Calculated properties

PET-MAD-S 1.6 (machine-learned potential) gives TiVAl<sub>2</sub> (space group I4/mmm) a lowest q = 0 optical phonon frequency ν<sub>opt</sub> (minus sign if imaginary) of 155.5 cm⁻¹.
DFT-HSE06 gives Br$_{5}$CdClRbSb (space group P1) a calculated electronic band gap of 3.84 eV.
vdW-DF3-opt1 gives NbPtGa (space group F-43m) a mean atomic volume of 18.1 Å³ per atom.
DFT-r2SCAN predicts that AgAu<sub>2</sub>PS<sub>4</sub> (space group I-42m) has a CBM effective mass of 0.12 m_e.
DFT-PBEsol gives ordered In<sub>0.6</sub>Al<sub>0.4</sub>P<sub>0.4</sub>As<sub>0.6</sub> (space group R3m) an E<sub>f</sub> of -0.29 eV per atom.
DFT-PBEsol gives PtSiO<sub>3</sub> (space group C2/m) a CBM effective mass of 1.18 m_e.
DFT-PBEsol predicts that LiIr<sub>2</sub> (space group Fd-3m) has a calculated density of 13.76 g/cm^3, an avg. NN distance r<sub>NN</sub> of 2.703 angstrom, a length of lattice vector a of 7.230 angstrom and a mean Li-site bond distance (CN = 16) of 3.031 angstrom.
rev-vdW-DF2 predicts that Al4HfZrN4 (space group P2/m) has a density of states N(E) averaged over approximately E<sub>F</sub> ± 0.4 eV of 0.275 states/eV per atom.